DFT results

Q: What does r2SCAN molecular dynamics give for the recoil ejection of SiH2 from the surface of clean Si(100)-p(2×2) (buckled dimers) + 5.1 HBr/nm² (surface-normal impulse toward the vacuum on all of SiH2, linked to the slab by 2 Si–Si bonds, its Si located 2.05 Å below the uppermost atom, 1.18 nm² cell at 0 K) (remark: not checked against measurements)?
A: The estimated outward kinetic energy of the ejected SiH2 after a recoil of 6.18 eV is 0.11 eV and the estimated outward kinetic energy of the ejected SiH2 after a recoil of 7.53 eV is 1.78 eV.